Calculated properties

Compound; Space group; Case; Method; Result
La2MgMnO6; P21/c; -; r2SCAN+U; V/N 12 A^3/atom
rhombohedral zirconium monobromide; R-3m, rhombohedral; -; r2SCAN+rVV10; theoretical E_gap 0.0 eV
stannite Cu2CdSnSe4; I-42m; -; PBEsol; ΔHf -0.3 eV/atom
monoclinic Bi10Mo3O24; C2, monoclinic; -; r2SCAN; net spin moment 0.0 μ_B/atom
tetragonal Mg2PdAg; P4/mmm, tetragonal; (110)-oriented surface; r2SCAN; "OH adsorption energy (r2SCAN) -1.34 eV; OOH adsorption energy (r2SCAN) 2.45 eV; E_ads(OH) − E_ads(OOH) (r2SCAN) -3.79 eV"
C14 TaMn2; -; -; r2SCAN; "calculated density 11.30 g/cm^3; signed distance to the hull of all other phases (positive above) -8 meV atom⁻¹; cohesion energy 4.90 eV/atom; density of states at the Fermi level 0.78 per eV per atom"
triclinic ReFe15Pt40; P1, triclinic; -; r2SCAN; "largest local moment 3.44 μ_B; saturation magnetization 0.87 T; abs(P(EF)) 42 %; energy by which FM order is favored over the best competing order 25 meV per magnetic atom"
In4AsP3; I-42m; (102) surface; the study of adsorption in HSE06 (starting from r2SCAN+rVV10's structures); "energy of oxygen adsorption with the Heyd–Scuseria–Ernzerhof (HSE06) functional 1.07 eV; energy of sulfur adsorption with the Heyd–Scuseria–Ernzerhof (HSE06) functional 0.37 eV; E_ads(O) − E_ads(S) (HSE06) 0.705 eV"